Computed values

* Ni3CuAl4 in Pmmm, using the Pt3CuAl4 cell parameters: GGA-PBEsol density of states within about 0.2 eV of the Fermi level 0.386 states/eV per atom
* RhPdNi2Sn2 in P4mm: GGA-PBEsol density of states within about 0.2 eV of the Fermi level 0.473 states/eV per atom
* Sc2Cu6Ge in C2/m: OFR2 density of states within about 0.2 eV of the Fermi level 0.513 states/eV per atom
* ZrTiVTe6 in Cm: r2SCAN+D3(BJ) (remark: not the ground state) density of states within about 0.2 eV of the Fermi level 0.374 states/eV per atom, spin polarisation near the Fermi level 43.38 %, largest spin moment on one atom 1.860 μB
* Co2NiSi2 in R3m: HISS density of states within about 0.2 eV of the Fermi level 0.327 states/eV per atom
* BaZnGa2 in Cmcm, using the SrZnGa2 cell parameters: GGA-PBEsol density of states within about 0.2 eV of the Fermi level 0.269 states/eV per atom
* RuTi3Al4 in P4/mmm: BLYP density of states within about 0.2 eV of the Fermi level 0.904 states/eV per atom
* BaRh3Sn2 in P6/mmm: r²SCAN density of states within about 0.2 eV of the Fermi level 0.334 states/eV per atom